Crystal & Space group & Case & Theory & Result \\
\hline
ordered Ti$_{0.5}$Zr$_{0.5}$TaGe & #107 & - & PBEsol & volume per atom 17.5 Å³ per atom \\
ordered K$_{0.5}$Na$_{0.5}$YbSe$_2$ & #187 & (1,1) superlattice & revTPSS & harmonic mean of the directional hole effective masses 0.473 m_e \\
MnMoCo$_2$Ni$_4$ & #123 & (1,1) superlattice & SCAN+rVV10 & magnetization M 0.92 μ_B/atom \\
Co$_4$Ni$_4$N & #139 & (1,1) superlattice & PBEsol & magnetization M 0.82 μ_B/atom \\